Calculated properties

Task: estimate the TPSS result for GaAl3P3Bi (R3m).
Answer: formation energy -0.32 eV/atom

Q: What does rVV10 give for C6H10ClNPbS2 (P-1) (remark: doubtful: it relaxed to a cell whose proportions differ from the given one's by over 8%)?
A: The formation energy is -0.26 eV/atom.

Q: What does DFT-PBEsol give for LaZnGa3 (I-4m2)?
A: The formation energy is -0.54 eV/atom.

Q: What does DFT-PBEsol give for Hf2WVC4 (R-3m)?
A: The formation energy is -0.61 eV/atom.

Q: What does DFT-HSE06 give for In2SnSe2Te2 (I-4m2) (remark: doubtful: it includes the strain energy of another functional's geometry)?
A: The formation energy is -0.30 eV/atom.

Q: What does DFT (LDA) give for PtNi3SiGe (P-6m2)?
A: The formation energy is -0.35 eV/atom.

Q: What does BEEF-vdW give for Mo2Ru2Si3Ge (P4mm)?
A: The formation energy is -0.27 eV/atom.

Task: estimate the DFT-PBEsol result for Sn8InTlZn6Ba4 (I-42m).
Answer: formation energy -0.42 eV/atom

Q: What does AM05 give for BiCs4PO5 (Cm) (remark: doubtful: it includes the strain energy of another functional's geometry)?
A: The formation energy is -1.57 eV/atom.

Q: What does vdW-DF2 give for AuNiBa6 (P-31c)?
A: The formation energy is -0.26 eV/atom.

Task: estimate the PET-OMat-S (machine-learned potential) result for Al3Rh2Ru (P4/mmm).
Answer: formation energy -0.97 eV/atom

Task: estimate the SOGGA11 result for WHfCSi (R3m).
Answer: formation energy -0.46 eV/atom